Calculated properties

At the r2SCAN+D3(BJ) level, the (100) surface of Cs2MoOBr5 [I4mm] (15.0 Å film) shows an electron affinity (EA) of 4.6 eV. At the r2SCAN meta-GGA level, an yttrium atom occupying a ruthenium lattice site in tetragonal SrRuO3 [I4/mcm] (1 in 8) shows a unit-cell parameter a of 5.573 Å, a lattice parameter c of 8.060 Å, a mean dopant-site bond length (CN = 6) of 2.146 Å and a volume change per atom of 3.163 %. At the r2SCAN meta-GGA level, a zirconium atom occupying a niobium lattice site in Heusler NbCo2Al (1 in 8) shows a substitution energy of -0.2 eV. According to HSE06 hybrid DFT, a (100)-oriented surface of Ca-Ag compound Ca5Ag [C2/m] (12.1 Å film) (remark: doubtful) has a DOS near E_F (about ±0.2 eV) of 0.887 states/eV per atom. According to HSE06 hybrid DFT, a Ba4AsP(101) slab [P4/mmm] (8.8 Å film) (remark: doubtful: it includes the strain energy of another functional's geometry) has a surface formation energy of 0.3 J/m2. At the r2SCAN meta-GGA level, Bi substituting for Sb (site 4 of 4) in Ga3Al5As4Sb4 [R3m] (1 in 12) shows a unit-cell parameter a of 4.192 Å, a lattice parameter c of 82.32 Å, a mean dopant-site bond length (CN = 4) of 2.676 Å and a volume change per atom of 0.366 %. At the HISS level, a (110)-oriented surface of magnesium zinc sulfide MgZnS2 [I-42d] (3.9 Å film) shows an E_vac − E_VBM of 7.4 eV. According to SOGGA, the neutral strontium self-interstitial in Sr-Zn-Ga compound SrZn3Ga9 [P-1] (26-atom cell, from the pure elements) (remark: doubtful: it includes the strain energy of another functional's geometry) has a formation enthalpy of 0.0 eV. According to DFT-LDA, the (100) surface of K2CaSn2S4 [C2/m] (19.5 Å film) has an E_vac − E_VBM of 4.3 eV. According to r2SCAN meta-GGA, Cu2HgSnSeTe3 [Cm] has a DOS near E_F (about ±0.4 eV) of 0.125 states/eV per atom. At the r2SCAN meta-GGA level, LaPtGe2 [P21/m] shows a cell volume per atom of 21 Å3/atom. At the DFT-LDA level, a selenium atom occupying a nitrogen lattice site in Ba3NF3 [P2_1/m] (1 in 4) (remark: doubtful: the moment doesn't fit the electron count, so bands are partly filled on this k-mesh) shows a net spin magnetisation per cell of 0.701 μ_B and a maximum local spin moment of 0.014 μ_B. At the r2SCAN+D4 level, a barium atom occupying a rubidium lattice site (site 1 of 2) in rubidium chloride RbCl [R3m] (1 in 14) (remark: doubtful) shows a substitution energy of 0.9 eV. According to HSE06 hybrid DFT, the barium titanium manganese oxide Ba3Ti2MnO9 [P-3m1] has a calculated energy band gap of 2.9 eV. At the HSE06 hybrid DFT level, a zinc atom occupying an indium lattice site (next to 4 As) in In5As3S3 [Pm] (1 in 15) (remark: doubtful) shows a net spin magnetisation per cell of 0.500 μ_B and a maximum local spin moment of 0.086 μ_B. At the DFT (PBEsol) level, a neutral vacant silver site in Nb-Co-Ag compound NbCo4Ag [F-43m] (24-atom cell, from the pure elements) shows a formation enthalpy of 1.9 eV. At the r2SCAN+rVV10 level, a (100)-oriented surface of Fe-Ga compound Fe7Ga3 [C2/m] (12.7 Å film) shows a DOS near E_F (about ±0.2 eV) of 0.530 states/eV per atom, a spin polarization P close to the Fermi level of -37.97 % and a maximum local spin moment of 2.982 μ_B. According to r2SCAN meta-GGA, Cl substituting for Te in Ga4SnSb2Te [I-42m] (1 in 4) has a unit-cell parameter a of 6.175 Å, a lattice parameter c of 12.40 Å, a mean dopant-site bond length (CN = 4) of 2.808 Å and a volume change per atom of 0.500 %. At the DFT (PBEsol) level, the (10-10) surface of VGaO3 [P63/mmc] (10.9 Å film) (remark: doubtful: this method may have relaxed the cell to another structure than the given one) shows a magnetic moment of 0.3 μ_B/atom. At the DFT (PBEsol) level, the scandium gallium nitride ScGa3N4 [P-43m] shows a cell volume per atom of 12 Å3/atom. At the HSE06 hybrid DFT level, a vanadium atom occupying an aluminum lattice site in zincblende AlP [F-43m] (1 in 27) shows a net spin magnetisation per cell of 2 μ_B and a maximum local spin moment of 1.939 μ_B. According to rVV10, a selenium atom occupying a sulfur lattice site (site 3 of 4) in tungsten tin sulfide WSnS4 [P-3m1] (1 in 24) has a calculated ε(lowest unoccupied) − ε(highest occupied) of 0.000 eV. At the optPBE-vdW level, the nickel zinc silicide Ni3ZnSi2 [P6/mmm] shows a DOS near E_F (about ±0.4 eV) of 0.422 states/eV per atom. According to DFT (PBEsol), a neutral Mn-on-Ti antisite in Ti2NbMn3 [P4/mmm] (24-atom cell, from the pure elements) (remark: doubtful) has a formation enthalpy of 0.6 eV.